When the reaction O-H* + ZnEt2 → O-ZnEt* + C2H6 (ZnEt2 = diethylzinc) at a full inhibitor layer of aniline (bound by aniline + OH* → C6H6N* + H2O; 4.5 per nm²) on amorphous Al2O3 surface with an OH density of 7.2 nm⁻² (1.11 nm² slab cell, gas phase at 10 Pa) is calculated with transition-state theory on optB88-vdW//r²SCAN+rVV10 (remark: not checked against measurements; one patch of a glass that a learned potential made; the slab has a lower form; with estimated vibrations), the log10 of the net turnover frequency in s⁻¹ at 150 °C, neglecting competing reactions is -18.9, the log10 of the net turnover frequency in s⁻¹ at 250 °C, neglecting competing reactions is -15.6 and the log10 of the net turnover frequency in s⁻¹ at 350 °C, neglecting competing reactions is -13.2.

We ran transition-state theory on r²SCAN+rVV10 on the reaction Ru(C6H6)(chd) → Ru(C6H6)* + chd (Ru(C6H6)(chd) = (benzene)(1,3-cyclohexadiene)ruthenium) on hydroxylated (-111) surface of monoclinic ZrO2, with 4.5 bridging OH groups per nm² (1.33 nm² slab cell, gas phase at 10 Pa) (remark: this method missed its lab check on sticking probabilities; a lower path may exist) and found that its log10 of the net turnover frequency in s⁻¹ at 150 °C, neglecting competing reactions is -15.3, its log10 of the net turnover frequency in s⁻¹ at 250 °C, neglecting competing reactions is -12.6, its log10 of the net turnover frequency in s⁻¹ at 350 °C, neglecting competing reactions is -10.8 and its log10 of the net turnover frequency in s⁻¹ at 450 °C, neglecting competing reactions is -9.4.

We ran transition-state theory on r²SCAN+rVV10 on the reaction MoO2Cl2 → MoO2Cl* + Cl* at a full inhibitor layer of phenylphosphonic acid (bound by PhPO3H2 → PC6H6O3* + ½ H2; 2.0 per nm²), less one molecule per cell, on bare Mo(110) (1.54 nm² cell, gas at 10 Pa) (remark: not checked against measurements; an upper limit; with estimated vibrations) and found that its log10 of the net turnover frequency in s⁻¹ at 250 °C, neglecting competing reactions is 4.2, its log10 of the net turnover frequency in s⁻¹ at 400 °C, neglecting competing reactions is 4.2 and its log10 of the net turnover frequency in s⁻¹ at 550 °C, neglecting competing reactions is 4.1.

We ran transition-state theory on ωB97M-V//r²SCAN+rVV10 on the reaction [C4H9S]* + HfCpCl3 → Cl* + [C4H9S]Hf(C5H5)Cl2 (HfCpCl3 = trichloro(cyclopentadienyl)hafnium) at a full inhibitor layer of butanethiol (bound by BuSH + OH* → C4H9S* + H2O; 3.3 per nm²) on amorphous HfO2 surface with an OH density of 6.7 nm⁻² (1.19 nm² slab cell, gas phase at 10 Pa) (remark: not checked against measurements; from a constrained structure, not a true saddle; in the adsorbed product the ligand only bridges to the surface; one patch of a glass that a learned potential made; the constraint may raise the top; the products lie above the transition state; with estimated vibrations) and found that its log10 of the net turnover frequency in s⁻¹ at 150 °C, neglecting competing reactions is -1.7, its log10 of the net turnover frequency in s⁻¹ at 250 °C, neglecting competing reactions is 1.9 and its log10 of the net turnover frequency in s⁻¹ at 350 °C, neglecting competing reactions is 1.9.

When the reaction O-[C3H9Si]* + ZrCp(NMe2)3 → O-Zr(C5H5)(NMe2)2* + [C3H9Si]NMe2 (ZrCp(NMe2)3 = (cyclopentadienyl)tris(dimethylamido)zirconium) at a full inhibitor layer of (dimethylamino)trimethylsilane (bound by SiMe3(NMe2) + H* → SiC3H9* + C2H7N; 2.8 per nm²), less one molecule per cell, on amorphous SiO2 surface with an OH density of 4.1 nm⁻² (1.45 nm² slab cell, gas phase at 10 Pa) is calculated with transition-state theory on ωB97M-V//r²SCAN+rVV10 (remark: not checked against measurements; a higher saddle may lie on the way; a spectator ligand has slipped on or left its metal; from a constrained structure, not a true saddle; one patch of a glass that a learned potential made; the slab has a lower form; with estimated vibrations), the log10 of the net turnover frequency in s⁻¹ at 150 °C, neglecting competing reactions is -25.5, the log10 of the net turnover frequency in s⁻¹ at 250 °C, neglecting competing reactions is -21.3 and the log10 of the net turnover frequency in s⁻¹ at 350 °C, neglecting competing reactions is -18.4.

We ran transition-state theory on r²SCAN+rVV10 on the reaction Hf(MeCp)2Me2 → Hf(MeCp)2Me* + Me* (Hf(MeCp)2Me2 = dimethylbis(methylcyclopentadienyl)hafnium) at a full inhibitor layer of butanethiol (bound by BuSH → C4H9S* + ½ H2; 6.1 per nm²) on clean Cu(111) surface (1.48 nm² slab cell, gas phase at 10 Pa) (remark: not checked against measurements; a higher saddle may lie on the way; a product has no bond to the surface, and might desorb; a surface atom is drawn up, over an unknown barrier; from a constrained structure, not a true saddle; the product can fall back, so it assumes a further step that takes 1 s; the top may be a constrained point on the way into the layer; with estimated vibrations) and found that its log10 of the net turnover frequency in s⁻¹ at 150 °C, neglecting competing reactions is -43.2, its log10 of the net turnover frequency in s⁻¹ at 250 °C, neglecting competing reactions is -35.9 and its log10 of the net turnover frequency in s⁻¹ at 350 °C, neglecting competing reactions is -32.3.

We ran transition-state theory on rev-vdW-DF2//r²SCAN+rVV10 on the reaction Cl* + PH2(tBu) → H* + PH(tBu)Cl (PH2(tBu) = (tert-butyl)phosphine) on Cl-terminated Si0.5Ge0.5(100)-(2×1) (one Cl per dimer atom) (1.22 nm² slab cell, gas phase at 10 Pa) (remark: this method missed its lab check on sticking probabilities; a lower path may exist; a lower, reacted state exists; one random arrangement of the alloy; with estimated vibrations) and found that its log10 of the net turnover frequency in s⁻¹ at 150 °C, neglecting competing reactions is -20.6, its log10 of the net turnover frequency in s⁻¹ at 250 °C, neglecting competing reactions is -16.6, its log10 of the net turnover frequency in s⁻¹ at 350 °C, neglecting competing reactions is -14.0 and its log10 of the net turnover frequency in s⁻¹ at 450 °C, neglecting competing reactions is -12.0.

We ran transition-state theory on r²SCAN+rVV10 on the reaction MoCl5 → MoCl4* + Cl* at a full inhibitor layer of imidazole (bound by imidazole → C3H3N2* + ½ H2; 6.1 per nm²) on bare W(110) (1.48 nm² cell, gas at 10 Pa) (remark: not checked against measurements; each molecule is taken to wait as the bound ion; other bonds change too; the adsorbed precursor is ionized, so this holds only at about one per cell; the inhibitors move aside, over an unknown barrier; the product can fall back, so it assumes a further step that takes 1 s; with estimated vibrations) and found that its log10 of the net turnover frequency in s⁻¹ at 250 °C, neglecting competing reactions is -7.1, its log10 of the net turnover frequency in s⁻¹ at 400 °C, neglecting competing reactions is -5.7 and its log10 of the net turnover frequency in s⁻¹ at 550 °C, neglecting competing reactions is -4.8.

We ran transition-state theory on optB88-vdW//r²SCAN+rVV10 on the reaction Mo(CO)6 → Mo(CO)5* + CO* at a full inhibitor layer of butanethiol (bound by BuSH → C4H9S* + ½ H2; 5.6 per nm²) on clean TiN(100) surface (1.78 nm² slab cell, gas phase at 10 Pa) (remark: not checked against measurements; from a constrained structure, not a true saddle; its electronic state is in doubt; the final products' energy is unknown; the reference layer relaxed to a lower form; with estimated vibrations) and found that its log10 of the net turnover frequency in s⁻¹ at 150 °C, neglecting competing reactions is -58.4, its log10 of the net turnover frequency in s⁻¹ at 250 °C, neglecting competing reactions is -47.7 and its log10 of the net turnover frequency in s⁻¹ at 350 °C, neglecting competing reactions is -40.3.

When the reaction Ru(acac)3 → C15H20O6Ru* + H* (by C-H scission; Ru(acac)3 = tris(acetylacetonato)ruthenium) at a full inhibitor layer of bis(dimethylamino)dimethylsilane (bound by SiMe2(NMe2)2 → SiC6H17N2* + ½ H2; 1.9 per nm²), less one molecule per cell, on clean Ru(0001) surface (1.57 nm² slab cell, gas phase at 10 Pa) is calculated with transition-state theory on r²SCAN+rVV10 (remark: not checked against measurements; from a constrained structure, not a true saddle; the top may be a constrained point on the way into the layer; with estimated vibrations), the log10 of the net turnover frequency in s⁻¹ at 150 °C, neglecting competing reactions is 1.1, the log10 of the net turnover frequency in s⁻¹ at 250 °C, neglecting competing reactions is 0.2 and the log10 of the net turnover frequency in s⁻¹ at 350 °C, neglecting competing reactions is -0.4.

When the reaction O-H* + MoCl5 → O-MoCl4* + HCl at a full inhibitor layer of ethanol (bound by EtOH + OH* → C2H5O* + H2O; 3.4 per nm²) on amorphous WO3 with an OH density of 4.1 nm⁻², as a model of native W oxide (1.46 nm² slab cell, gas phase at 10 Pa) is calculated with transition-state theory on HSE06-D3(BJ)//r²SCAN+rVV10 (remark: not checked against measurements; a surface atom is drawn up, over an unknown barrier; from a constrained structure, not a true saddle; one patch of a glass that a learned potential made; the products lie above the transition state; with estimated vibrations), the log10 of the net turnover frequency in s⁻¹ at 250 °C, neglecting competing reactions is 3.2, the log10 of the net turnover frequency in s⁻¹ at 400 °C, neglecting competing reactions is 2.6 and the log10 of the net turnover frequency in s⁻¹ at 550 °C, neglecting competing reactions is 2.2.

We ran transition-state theory on optB88-vdW//r²SCAN+rVV10 on the reaction C4H9S* + H2 → BuSH + H* at a full inhibitor layer of butanethiol (bound by BuSH → C4H9S* + ½ H2; 5.4 per nm²) on clean Pt(111) surface (1.67 nm² slab cell, gas phase at 10 Pa) (remark: r2SCAN+rVV10 missed its lab check on layers' densities and losses; a lower path may exist; the loss may only thin the layer; the reference surface relaxed to a lower form) and found that its log10 of the net turnover frequency in s⁻¹ at 150 °C, neglecting competing reactions is -6.7, its log10 of the net turnover frequency in s⁻¹ at 250 °C, neglecting competing reactions is -4.8, its log10 of the net turnover frequency in s⁻¹ at 350 °C, neglecting competing reactions is -3.5 and its log10 of the net turnover frequency in s⁻¹ at 450 °C, neglecting competing reactions is -2.5.

We ran transition-state theory on optB88-vdW//r²SCAN+rVV10 on the reaction MoCl5 → MoCl4* + Cl* at a full inhibitor layer of 3-hexyne (bound by hexyne + H* → C6H11*; 2.8 per nm²), less one molecule per cell, on wurtzite CoO(0001) with 5.7 bridging OH per nm² (a model of native cobalt oxide) (1.40 nm² slab cell, gas phase at 10 Pa) (remark: not checked against measurements; a surface atom is drawn up, over an unknown barrier; the product can fall back, so it assumes a further step that takes 1 s; this method nearly closes the oxide's gap; with estimated vibrations) and found that its log10 of the net turnover frequency in s⁻¹ at 250 °C, neglecting competing reactions is 3.6, its log10 of the net turnover frequency in s⁻¹ at 400 °C, neglecting competing reactions is 3.0 and its log10 of the net turnover frequency in s⁻¹ at 550 °C, neglecting competing reactions is 2.6.

When the reaction Hf(NMe2)4 → Hf(NMe2)3* + NMe2* (Hf(NMe2)4 = tetrakis(dimethylamido)hafnium) at a full inhibitor layer of acetic acid (bound by AcOH → C2H3O2* + H*; 3.2 per nm²), less one molecule per cell, on bare C54-TiSi2(001) (1.57 nm² cell, gas at 10 Pa) is calculated with transition-state theory on rev-vdW-DF2//r²SCAN+rVV10 (remark: not checked against measurements; a higher saddle may lie on the way; no saddle was found; the product can fall back, so it assumes a further step that takes 1 s; the products lie above the transition state; the slab has a lower form; with estimated vibrations), the log10 of the net turnover frequency in s⁻¹ at 150 °C, neglecting competing reactions is -25.7.

When the reaction HfCl4 → HfCl3* + Cl* at a full inhibitor layer of 3-hexyne (bound by hexyne → C6H9* + ½ H2; 3.2 per nm²) on clean c-TaN(100), distorted (1.54 nm² slab cell, gas phase at 10 Pa) is calculated with transition-state theory on r²SCAN+rVV10 (remark: not checked against measurements; from a constrained structure, not a true saddle; the ideal slab's distortion is peculiar to this cell; the inhibitors move aside, over an unknown barrier; the product can fall back, so it assumes a further step that takes 1 s; with estimated vibrations), the log10 of the net turnover frequency in s⁻¹ at 150 °C, neglecting competing reactions is -18.7, the log10 of the net turnover frequency in s⁻¹ at 250 °C, neglecting competing reactions is -17.9 and the log10 of the net turnover frequency in s⁻¹ at 350 °C, neglecting competing reactions is -17.3.

We ran transition-state theory on r²SCAN+rVV10 on the reaction O-H* + Hf(NMe2)4 → O-Hf(NMe2)3* + HNMe2 (Hf(NMe2)4 = tetrakis(dimethylamido)hafnium) at a full inhibitor layer of acetylacetone (enol) (bound by Hacac + OH* → C5H7O2* + H2O; 2.5 per nm²), less one molecule per cell, on disordered RuO2 layer on Ru(0001), with 3.8 OH per nm² (a model of ruthenium's native oxide) (1.57 nm² cell, gas at 10 Pa) (remark: not checked against measurements; an unconfirmed saddle; one patch of a glass that a learned potential made; other bonds change too; with estimated vibrations) and found that its log10 of the net turnover frequency in s⁻¹ at 150 °C, neglecting competing reactions is 4.1, its log10 of the net turnover frequency in s⁻¹ at 250 °C, neglecting competing reactions is 4.1 and its log10 of the net turnover frequency in s⁻¹ at 350 °C, neglecting competing reactions is 4.0.

We ran transition-state theory on r²SCAN+rVV10 on the reaction Mo(PhEt)(PhEt·H)* + H2 → MoH(PhEt)* + PhEt·H2 on amorphous TiO2 at 4.1 OH·nm⁻² bearing the O-Mo(PhEt)(PhEt·H)* species left when Mo(PhEt)2 reacts with O-H* and the H goes onto one ethylbenzene ring (1.46 nm² slab cell, gas phase at 10 Pa) (remark: not checked against measurements; a lower path may exist; one patch of a glass that a learned potential made; other bonds change too; the precursor's own reaction is doubtful) and found that its log10 of the net turnover frequency in s⁻¹ at 150 °C, neglecting competing reactions is -8.5, its log10 of the net turnover frequency in s⁻¹ at 250 °C, neglecting competing reactions is -5.3, its log10 of the net turnover frequency in s⁻¹ at 350 °C, neglecting competing reactions is -3.3 and its log10 of the net turnover frequency in s⁻¹ at 450 °C, neglecting competing reactions is -2.1.

We ran transition-state theory on optB88-vdW//r²SCAN+rVV10 on the reaction [C6H12BO2]* + Ru(tmm)(CO)3 → [C6H12BO2]Ru(tmm)(CO)2* + CO (Ru(tmm)(CO)3 = tricarbonyl(trimethylenemethane)ruthenium) at a full inhibitor layer of pinacolborane (bound by HBpin + H* → BC6H12O2* + H2; 1.7 per nm²), less one molecule per cell, on amorphous Si3N4 with 4.3 NH2 and 4.3 NH per 100 Å² of surface (1.16 nm² slab cell, gas phase at 10 Pa) (remark: not checked against measurements; its edge-sharing tetrahedra may be unusually reactive; one patch of a glass that a learned potential made; the slab has a lower form; with estimated vibrations) and found that its log10 of the net turnover frequency in s⁻¹ at 150 °C, neglecting competing reactions is -13.0, its log10 of the net turnover frequency in s⁻¹ at 250 °C, neglecting competing reactions is -10.5 and its log10 of the net turnover frequency in s⁻¹ at 350 °C, neglecting competing reactions is -8.8.

When the reaction Hf(NMe2)4 → Hf(NMe2)3* + NMe2* (Hf(NMe2)4 = tetrakis(dimethylamido)hafnium) at a full inhibitor layer of aniline (bound by aniline → C6H6N* + ½ H2; 3.4 per nm²) on bare WC(0001), ending in W (0.88 nm² cell, gas at 10 Pa) is calculated with transition-state theory on rev-vdW-DF2//r²SCAN+rVV10 (remark: not checked against measurements; crowded by its periodic images; from a constrained structure, not a true saddle; the final products' energy is unknown; the layer has a lower form; with estimated vibrations), the log10 of the net turnover frequency in s⁻¹ at 150 °C, neglecting competing reactions is -75.1, the log10 of the net turnover frequency in s⁻¹ at 250 °C, neglecting competing reactions is -62.1 and the log10 of the net turnover frequency in s⁻¹ at 350 °C, neglecting competing reactions is -53.2.

We ran transition-state theory on optB88-vdW//r²SCAN+rVV10 on the reaction O-H* + MoO2Cl2 → O-MoOCl2(OH)* on hydroxylated rutile SnO2(110), with 4.7 terminal OH and 4.7 bridging OH per nm² (1.29 nm² slab cell, gas phase at 10 Pa) (remark: r2SCAN+rVV10 missed its lab check on sticking probabilities; a lower path may exist; other bonds change too; sensitive to the slab's thickness; the product can fall back, so it assumes a further step that takes 1 s; the product is barely a minimum; with estimated vibrations) and found that its log10 of the net turnover frequency in s⁻¹ at 150 °C, neglecting competing reactions is -4.6, its log10 of the net turnover frequency in s⁻¹ at 250 °C, neglecting competing reactions is -6.3, its log10 of the net turnover frequency in s⁻¹ at 350 °C, neglecting competing reactions is -7.4 and its log10 of the net turnover frequency in s⁻¹ at 450 °C, neglecting competing reactions is -8.2.

When the reaction O-H* + Ru(EtCp)(dmpd) → O-Ru(EtCp)* + Hdmpd (Ru(EtCp)(dmpd) = (2,4-dimethylpentadienyl)(ethylcyclopentadienyl)ruthenium) on amorphous Ta2O5 surface with an OH density of 4.7 nm⁻² (1.27 nm² slab cell, gas phase at 10 Pa) is calculated with transition-state theory on ωB97M-V//r²SCAN+rVV10 (remark: r2SCAN+rVV10 missed its lab check on sticking probabilities; a lower path may exist; one patch of a glass that a learned potential made; the product can fall back, so it assumes a further step that takes 1 s; the saddle may be that of another motion; the slab has a lower form), the log10 of the net turnover frequency in s⁻¹ at 250 °C, neglecting competing reactions is -3.1, the log10 of the net turnover frequency in s⁻¹ at 350 °C, neglecting competing reactions is -1.7 and the log10 of the net turnover frequency in s⁻¹ at 450 °C, neglecting competing reactions is -0.7.